Simulation summary

| formula | symmetry | system | functional | result |
|---|---|---|---|---|
| dimagnesium silicide | P4/nmm, no. 129 | (1 0 0)-oriented surface, 4.1-Å-thick slab | PBEsol | work function 3.22 eV |
| Pb2SnSSe2 | P-3m1, no. 164 | Bi at the Sn position (Bi_Sn), 1 of 4 replaced | HSE06 | computed gap between filled and empty levels 0.000 eV |
| Cu3AsTe4 | Pmn21 | - | r2SCAN | lattice constant a 8.416 Å; lattice constant b 7.235 Å; lattice constant c 6.949 Å |
| ordered CdSe0.5Te0.5 | I-42d, no. 122 | - | HSE06 | volume 32.0 Å³/atom |
| Sn4Si4CGe7 | Cm, no. 8 | - | PET-OMAD-S+D3(BJ) (machine-learned potential) | bulk modulus 70 GPa |
| V2PdAuS4 | P-3m1, no. 164 | Ta at the vanadium position (Ta_V), 1 of 8 replaced | rev-vdW-DF2 | density of states within about 0.4 eV of the Fermi level 0.392 states/eV per atom |
| HfSSe | - | neutral Hf vacancy (next to 2 S and 4 Se) in a sheet, 36-atom cell, from the pure elements | PBEsol | formation energy 6.54 eV |
| Ba2YB2O6Cl | P21/m, no. 11 | - | r2SCAN | lattice constant a 6.435 Å; lattice constant b 5.309 Å; lattice constant c 11.31 Å |